| Compound | Space group | System | Functional | Remark | Result |
|---|---|---|---|---|---|
| TaNbN2(10-10) surface | No. 164 | 7.5 Å film | GGA-PBE | doubtful: it includes the strain energy of another functional's geometry | surface energy γ 2.2 J/m² |
| Co2AsI(11-20) surface | No. 187 | 5.4 Å film | BLYP | - | N(E) within ~0.2 eV of EF 0.811 states/eV per atom |
| W2GeSi3 | No. 38 | - | GGA-PBE | - | N(E) within ~0.2 eV of EF 0.128 states/eV per atom |
| CdI2-type MgI2 | No. 164 | point defect v_Mg^0, 27-atom cell, I-rich | PET-OMat-S+D3(BJ) (machine-learned potential) | - | E_form 0.5 eV |
| BiSbSe2I2 | No. 11 | - | HSEsol | - | calculated energy band gap 1.8 eV |
| TaW(010) surface | No. 67 | 4.6 Å film | LDA | - | N(E) within ~0.2 eV of EF 1.288 states/eV per atom |
| WMoCuAl5 | P4/mmm | Hf substituting for Mo, 1 in 4 | GGA-PBE | - | substitution energy E_sub 0.3 eV |
| GeSiCSn(11-20) surface | No. 160 | 7.5 Å film | GGA-PBE | - | surface energy γ 1.0 J/m² |
| Li3Zn | No. 225 | point defect As_Zn, 1 in 8 | r²SCAN | - | N(E) within ~0.4 eV of EF 0.355 states/eV per atom |
| Rb2ClI | No. 123 | - | PBE+D3(BJ) | - | conduction-band effective mass 0.33 m0 |
| AuPdZn2 | Fm-3m | - | r²SCAN | - | heat of formation -0.4 eV per atom |
| LaAgO2(11-20) surface | No. 166 | 5.7 Å film | PBE+D3 | - | calculated energy band gap 2.1 eV |
| SnGeTe2(010) surface | No. 8 | 8.6 Å film | PET-OMat-S (machine-learned potential) | - | surface energy γ 0.2 J/m² |
| Ru2CuAl6(100) surface | No. 12 | 16.7 Å film | r²SCAN | - | surface energy γ 1.7 J/m² |
| SiSn(10-10) surface | No. 186 | 11.1 Å film, hydrogen-capped | GGA-PBE | - | calculated energy band gap 0.9 eV |
| BaCdSbF(100) surface | No. 129 | 9.3 Å film | PBE+D3(BJ) | - | electron affinity (EA) 2.3 eV |